First-principles data

Q: What does rev-vdW-DF2 on r2SCAN+rVV10 geometries give for the reaction Si-O + H2O → Si-OH + H-O of one molecule with one Si-O bond in a-Zn₂SiO₄ (at a 1.62 Å scissile bond chosen as representative, where the attacked silicon has 4 O ligands and the leaving oxygen binds 1 Si and 2 Zn at 120° and 141° to the bond) (remark: the same calculation in r2SCAN+rVV10 missed its lab check on reaction energies; a learned potential made the glass; other bonds change too; the search is unsure in glasses with a metal; the attacked bond doesn't fully break)?
A: The product-state energy with the free molecule plus empty glass as the zero of energy (negative = more stable) is 0.58 eV.